Computed values

1. beta-gallia (C2/m), S substitutional on O, charge +1, spin 1/2, on the O site with 3 Ga at a mean 1.91 Å, about C1 symmetry, nucleus: S with 3 Ga at 2.22 to 2.46 Å and 1 O at 2.54 Å, part of the defect and with the most spin: HSE06 hybrid DFT (remark: this charge is never the stable one; the isotropic part lacks core polarization) A_iso(³³S) 67.5 MHz, anisotropic ³³S hyperfine parameter b (A∥ = a + 2b) 58.8 MHz
2. wurtzite AlN (P63mc), Ca on Al's site next to S on N's site, charge +1, spin 1/2, about Cs symmetry, nucleus: S with 3 Al at 2.18 to 2.19 Å and 1 Ca at 2.47 Å, part of the defect, 3.52 Å from the atom with the most spin: HSE06 hybrid DFT (remark: the isotropic part lacks core polarization) A_iso(³³S) -0.43 MHz, anisotropic ³³S hyperfine parameter b (A∥ = a + 2b) 0.41 MHz
3. monoclinic HfO2 (P21/c), Mg on Hf's site next to S on O's site, charge -1, spin 1/2, on the O site with 3 Hf at a mean 2.08 Å, about C1 symmetry, nucleus: S with 1 O at 2.31 Å, 1 Mg at 2.36 Å and 3 Hf at 2.47 to 2.88 Å, part of the defect and with the most spin: HSE06 hybrid DFT (remark: this charge is never the stable one; the isotropic part lacks core polarization) A_iso(³³S) 65.2 MHz, anisotropic ³³S hyperfine parameter b (A∥ = a + 2b) 50.2 MHz
4. 4H-carborundum, S substitutional on C next to a B substitutional on Si, 4H polytype, charge 0, spin 1/2, on the hexagonal site of C and the hexagonal site of Si, about Cs symmetry, nucleus: S with 1 B at 2.09 Å and 3 Si at 2.18 to 2.23 Å, part of the defect, 2.23 Å from the atom with the most spin: PBEsol on HSE06 geometries (remark: the cell is far too small for this state; sensitive to the k-mesh; the isotropic part lacks core polarization) A_iso(³³S) 48.7 MHz, anisotropic ³³S hyperfine parameter b (A∥ = a + 2b) 1.43 MHz
5. Si (elemental silicon), S substitutional next to a Ge substitutional, charge +1, spin 1/2, about C3v symmetry, nucleus: S with 3 Si at 2.34 Å, part of the defect, 2.87 Å from the atom with the most spin: DD-PBE0 on HSE06 geometries (remark: the isotropic part lacks core polarization) A_iso(³³S) 198 MHz, anisotropic ³³S hyperfine parameter b (A∥ = a + 2b) 0.30 MHz
6. GaP (gallium(III) phosphide), S substitutional on P next to a S substitutional on P, charge +1, spin 1/2, about C2v symmetry, nucleus: S with 4 Ga at 2.38 to 2.53 Å, part of the defect, 2.53 Å from the atom with the most spin, mean of 2 alike: DD-PBE0 on HSE06 geometries (remark: this charge is never the stable one; the isotropic part lacks core polarization) A_iso(³³S) 113 MHz, anisotropic ³³S hyperfine parameter b (A∥ = a + 2b) 5.90 MHz